First-principles data

orthorhombic Ru₃Ga₂Al (1 0 0) in Cmmm, no. 65, 4.2 Å film
functional: r2SCAN
density of states N(E) averaged over approximately E_F ± 0.2 eV: 1.288 states/eV per atom

CaMgAu2, (10-10) film, about 9 Å thick (on the ordered crystal's own axes), with Pd for the outermost Au
functional: LDA
remark: doubtful
density of states N(E) averaged over approximately E_F ± 0.2 eV: 0.386 states/eV per atom

Ti₂Rh₃Cu, (10-10) film, about 7 Å thick ({211} on the underlying cubic axes), with Au for the outermost Cu
functional: HSE06
density of states N(E) averaged over approximately E_F ± 0.2 eV: 0.547 states/eV per atom

HfZr2NbN4 in R3m, (11-20) surface, 4.8 Å film
functional: TM
density of states N(E) averaged over approximately E_F ± 0.2 eV: 0.529 states/eV per atom